{"compound": "tetragonal AgGaSiSe4", "space_group": "I-4", "system": "vanadium on the Ga site", "method": "DD-RSH-CAM", "(-/0) charge transition level above the VBM [eV]": 1.63, "(-/0) charge transition level below the CBM [eV]": 1.46}